Simulation summary

Formula	Case	Method	Remark	¹³⁹La isotropic hyperfine coupling constant [MHz]	b(¹³⁹La) (A∥ = a_iso + 2b) [MHz]
hexagonal lanthana	Zr_{La}–N_{O}, charge +3, spin 1/2, on the O site with 4 La at a mean 2.39 Å, about C1 symmetry, nucleus: La with 6 O at 2.33 to 2.74 Å and 1 N at 2.57 Å, 2.57 Å from the atom with the most spin	PBEsol on HSE06 geometries	the isotropic part lacks core polarization	-7.89	1.64